DFT results

At the r2SCAN+rVV10 level, lanthanum-doped wurtzite Al0.67Sc0.33N (2.08% of cation sites) (stress-free, one quasi-random Al31Sc16LaN48 cell, uniform polarization reversal through the layered hexagonal structure) (remark: this method missed its lab check; real films switch at far lower fields) shows an intrinsic switching field from the maximum slope of the energy path, forward of 14.5 MV/cm and a theoretical intrinsic coercivity from the steepest slope of the polarization-reversal path, backward of 14.5 MV/cm.
According to r2SCAN on HSE06 geometries, Mg on In's site next to a vacancy of In in bixbyite In2O3 (Ia-3) (charge -1, spin 1/2, on the In site with 6 O at a mean 2.18 Å and the In site with 6 O at a mean 2.19 Å, about C1 symmetry, nucleus: O with 1 O at 1.31 Å and 1 In at 2.47 Å, with the most spin) has a Voronoi spin population of the atom of 0.503 electrons.
At the r2SCAN+rVV10 level, the CsCl-type NiAl(110) / one sheet of 2H-MoS2 / CsCl-type NiAl(110) junction (listed from the bottom up, matched at 9:12:9 surface cells, strained by up to 1.7%, each crystal's close-packed rows turned from the last one's by 14° then 14°, taking the sheet's zigzag rows) (remark: an idealized interface) shows an interlayer spacing (between the 2H-MoS2 and the upper NiAl) of 2.37 Å, a shortest S-Al distance (between the 2H-MoS2 and the upper NiAl) of 2.46 Å and a shortest S-Ni distance (between the 2H-MoS2 and the upper NiAl) of 2.24 Å.
At the rev-vdW-DF2//r2SCAN+rVV10 level, the reaction Hf(MeCp)2Me2 → C14H19Hf* + H* (by C-H scission; Hf(MeCp)2Me2 = dimethylbis(methylcyclopentadienyl)hafnium) on bare Pt(111) (1.07 nm² cell) (remark: r2SCAN+rVV10 missed its lab check on barriers; a lower path may exist; its electronic state is in doubt) shows an ETS − E(separated reactants) of -1.36 eV.